Simulation summary

ordered Hf0.5Zr0.5O2 (space group Pc, #7), N-Mg pair (N(O)–Mg(Hf)), polar orthorhombic phase, Hf and Zr in alternate (001) planes, charge +2, spin 1/2, on the O site with 2 Hf and 1 Zr at a mean 2.11 Å, about C1 symmetry, nucleus: O with 2 Hf at 2.10 to 2.36 Å and 2 Zr at 2.22 Å, 3.64 Å from the atom with the most spin by r2SCAN on HSE06 geometries => nuclear quadrupole coupling constant of ¹⁷O 0.96 MHz, Voronoi spin population of the atom 0.008 electrons
HfO2 (space group Pca21), Si on Hf's site next to a vacancy of O, charge -3, spin 1/2, on the O site with 3 Hf at a mean 2.10 Å, about C1 symmetry, nucleus: O with 3 Hf at 2.06 to 2.11 Å, 2.93 Å from the atom with the most spin by r2SCAN on HSE06 geometries (remark: the electron may be partly the host's own; the sign means little, as η is near 1) => nuclear quadrupole coupling constant of ¹⁷O 1.71 MHz
HfSiO4 (space group I41/amd), Co on Hf's site, charge -1, spin 2, about C2v symmetry, nucleus: O with 1 Si at 1.63 Å, 1 Co at 2.03 Å and 1 Hf at 2.23 Å, 2.03 Å from the atom with the most spin, mean of 2 alike by r2SCAN on HSE06 geometries (remark: the sign means little, as η is near 1) => nuclear quadrupole coupling constant of ¹⁷O 2.72 MHz
alpha-Al2O3 (space group R-3c), F on O's site next to Hf on Al's site, charge +1, spin 1/2, about C1 symmetry, nucleus: O with 3 Al at 1.81 to 1.96 Å and 1 Hf at 2.12 Å, 2.12 Å from the atom with the most spin by r2SCAN on HSE06 geometries => nuclear quadrupole coupling constant of ¹⁷O 2.24 MHz, Voronoi spin population of the atom 0.074 electrons
monoclinic ZrO2 (space group P21/c), Nb on Zr's site next to Sc on Zr's site, charge -1, spin 1/2, about C1 symmetry, nucleus: O with 1 Nb at 2.13 Å and 3 Zr at 2.16 to 2.28 Å, 2.13 Å from the atom with the most spin by HSE06 hybrid DFT (remark: the sign means little, as η is near 1) => nuclear quadrupole coupling constant of ¹⁷O 1.15 MHz, quadrupolar asymmetry parameter η_Q 0.90